We ran r²SCAN on SrO$_4$ (strontium superoxide) (C2/c) and found that its a-axis lattice constant is 4.906 Å, its b lattice parameter is 7.957 Å, its c-axis lattice parameter is 6.362 Å, its mass density is 4.063 g/cc, its average nearest-neighbor distance is 1.585 Å and its conventional-cell β is 93.52 degrees. We ran r²SCAN on Ni$_4$In$_3$Sn$_2$Sb (P3m1) (-1.2% biaxial strain in the (0001) plane) and found that its a-axis lattice constant is 4.059 Å, its c-axis lattice parameter is 12.91 Å, its mass density is 8.455 g/cc, its average nearest-neighbor distance is 2.552 Å, its smallest first-neighbour distance of antimony is 2.629 Å and its maximum first-shell Sb–neighbour separation r$_{max}$ is 2.660 Å. We ran r²SCAN on Zr$_5$Ge$_3$ (P6$_3$/mcm) (at 3 GPa) and found that its a-axis lattice constant is 8.023 Å, its c-axis lattice parameter is 5.570 Å, its mass density is 7.209 g/cc, its average nearest-neighbor distance is 2.751 Å, its smallest first-neighbour distance of zirconium is 2.739 Å and its maximum first-shell Zr–neighbour separation r$_{max}$ is 3.522 Å. When Zr5Ge3 (D8_8, P63/mcm) at ambient pressure is measured, a = 7.99, c = 5.59 Å. When Zr5Ge3 (Mn5Si3 type, P63/mcm) at ambient pressure is measured, the density is 7.29 g/cm³ (x-ray density). When GeO2 (C2/m) (+0.5% uniaxial strain along [001]) is calculated with HSE, the a-axis lattice constant is 11.11 Å, the b lattice parameter is 15.59 Å, the c-axis lattice parameter is 9.433 Å, the mass density is 2.645 g/cc, the average nearest-neighbor distance is 1.728 Å and the smallest first-neighbour distance of oxygen is 1.717 Å. When unstrained GeO2 (phase not stated) is measured, the density is 4.25 g/cm³. When PdO$_2$F$_2$ (P-1) (+0.8% biaxial strain in the (100) plane) is calculated with r2SCAN+D3(BJ), the a-axis lattice constant is 4.650 Å, the b lattice parameter is 5.445 Å, the c-axis lattice parameter is 5.696 Å, the mass density is 4.703 g/cc, the average nearest-neighbor distance is 1.713 Å and the smallest first-neighbour distance of oxygen is 1.292 Å. We ran GGA-PBEsol on Os$_2$Fe$_4$GaSn (Amm2) and found that its a-axis lattice constant is 4.276 Å, its b lattice parameter is 5.348 Å, its c-axis lattice parameter is 9.330 Å, its mass density is 12.33 g/cc, its average nearest-neighbor distance is 2.533 Å and its smallest first-neighbour distance of osmium is 2.566 Å. When Sc3CoIn2 (P4/mmm) (at 15 GPa) is calculated with GGA-PBEsol, the a-axis lattice constant is 3.021 Å, the c-axis lattice parameter is 11.14 Å, the mass density is 6.916 g/cc, the average nearest-neighbor distance is 2.767 Å, the smallest first-neighbour distance of indium is 2.945 Å and the maximum first-shell In–neighbour separation r$_{max}$ is 3.021 Å. When CsAlTe2 (Immm) (at 4 GPa) is calculated with HSE, the a-axis lattice constant is 6.239 Å, the b lattice parameter is 7.626 Å, the c-axis lattice parameter is 11.51 Å, the mass density is 5.033 g/cc, the average nearest-neighbor distance is 2.825 Å and the smallest first-neighbour distance of cesium is 3.571 Å. When MnAl$_5$ (P-62m) is calculated with GGA-PBEsol, the a-axis lattice constant is 4.667 Å, the c-axis lattice parameter is 4.487 Å, the mass density is 3.724 g/cc and the average nearest-neighbor distance is 2.621 Å. When Co$_2$Pd$_2$Cu$_3$ (Imm2) (-1% uniaxial strain along [100]) is calculated with GGA-PBEsol, the a-axis lattice constant is 2.589 Å, the b lattice parameter is 3.616 Å, the c-axis lattice parameter is 18.10 Å, the mass density is 10.22 g/cc, the average nearest-neighbor distance is 2.529 Å and the smallest first-neighbour distance of palladium is 2.546 Å. When HfVSe$_3$Te (Pm) (no spin) is calculated with rev-vdW-DF2, the a-axis lattice constant is 6.289 Å, the b lattice parameter is 3.567 Å, the c-axis lattice parameter is 12.47 Å, the mass density is 7.052 g/cc and the average nearest-neighbor distance is 2.579 Å. When Cd$_2$Hg$_4$S$_3$Se$_3$ (P3m1) (+1.2% biaxial strain in the (0001) plane) is calculated with r²SCAN, the a-axis lattice constant is 4.329 Å, the c-axis lattice parameter is 20.71 Å, the mass density is 6.720 g/cc, the average nearest-neighbor distance is 2.598 Å, the smallest first-neighbour distance of mercury is 2.578 Å and the maximum first-shell Hg–neighbour separation r$_{max}$ is 2.691 Å. When V$_2$MoTe$_6$ (C2/m) (-0.75% uniaxial strain along [100]) is calculated with r2SCAN+D3(BJ), the a-axis lattice constant is 17.04 Å, the b lattice parameter is 3.552 Å, the c-axis lattice parameter is 8.001 Å, the mass density is 7.124 g/cc, the average nearest-neighbor distance is 2.621 Å and the smallest first-neighbour distance of tellurium is 2.541 Å. When Pb$_6$STe$_5$ (C2/m) (-1% biaxial strain in the (010) plane) is calculated with r²SCAN, the a-axis lattice constant is 23.41 Å, the b lattice parameter is 4.590 Å, the c-axis lattice parameter is 7.810 Å, the mass density is 8.031 g/cc, the average nearest-neighbor distance is 3.144 Å and the smallest first-neighbour distance of sulfur is 3.018 Å. When Ba$_2$CaTaO$_6$ (C2/m) (+1% biaxial strain in the (001) plane) is calculated with r²SCAN, the a-axis lattice constant is 10.52 Å, the b lattice parameter is 6.064 Å, the c-axis lattice parameter is 6.037 Å, the mass density is 6.297 g/cc, the average nearest-neighbor distance is 2.174 Å and the smallest first-neighbour distance of tantalum is 1.992 Å. When Pb$_2$CdSnTe$_4$ (R3m) (at 0.5 GPa) is calculated with HSE, the a-axis lattice constant is 4.493 Å, the c-axis lattice parameter is 43.71 Å, the mass density is 7.536 g/cc, the average nearest-neighbor distance is 3.136 Å, the smallest first-neighbour distance of tin is 3.143 Å and the maximum first-shell Sn–neighbour separation r$_{max}$ is 3.175 Å.